Calculated properties

Crystal	Symmetry	System	Theory	Remark	Result
tetragonal NiPd	No. 123	3:3 superlattice	DFT (PBEsol)	-	direction-averaged resistivity scaling figure of merit (ρ0λ) 5.879 10⁻¹⁶ Ω m²; bulk resistivity × MFP, basal plane 5.449 10⁻¹⁶ Ω m²; product of resistivity and electron mean free path along the c direction 6.983 10⁻¹⁶ Ω m²
SnS2	-	sheet, two layers, turned 180°, S over S	revPBE+D3	-	E_vac − E_CBM 5.19 eV
trigonal ordered ZnSe0.5S0.5	No. 156	4:4 superlattice	DFT-LDA	-	hole effective mass mh* harmonically averaged over directions 0.338 m₀
rhombohedral AlGaCO	No. 160	2:2 superlattice	DFT (r2SCAN)	-	calculated band gap 0.00 eV
Ga2SeS	-	sheet	PBE+D3(BJ)	-	calculated smallest direct gap 2.334 eV
rhombohedral ordered LiTa0.5Nb0.5O3	No. 146	1:1 superlattice	RPBE	doubtful	CBM effective mass 1.37 m₀
In3GaAl2Sb3As3	Pmm2	1 + 1 superlattice	MACE-MPA-0 (machine-learned potential)	-	formation energy per atom -0.21 eV/atom
monoclinic ordered Hf0.5Ti0.5GeSi	No. 3	2:2 superlattice	PET-OMat-S (machine-learned potential)	-	bulk modulus 121 GPa
cubic LaAlO3	Pm-3m	-	TPSS	-	CBM effective mass 0.49 m₀
wurtzite aluminium arsenide	No. 186	-	DFT (PBEsol)	-	hole effective mass mh* harmonically averaged over directions 0.282 m₀
tetragonal ordered Sr0.5Ca0.5H2	No. 123	1:1 superlattice	DFT (PBE)	doubtful: the gap is so narrow that the bands may be inverted	hole effective mass mh* harmonically averaged over directions 0.307 m₀
tetragonal Zr2Ta2C2PN	No. 123	2:2 superlattice	DFT (PBEsol)	-	volume per atom 12.9 Å³/atom